{"compound": "Sb diffusion along the Σ5 (210)[001] symmetric tilt grain boundary in fcc Rh", "method": "PBEsol", "remark": "the same calculation in r2SCAN missed its lab check", "migration energy of the Sb–vacancy pair on Rh sites along [001] [eV]": 1.62, "migration energy of the Sb–vacancy pair on Rh sites along [1-20] [eV]": 2.38, "diffusion barrier of the Sb interstitial or interstitialcy along [001] [eV]": 1.25, "diffusion barrier of the Sb interstitial or interstitialcy along [1-20] [eV]": 1.84}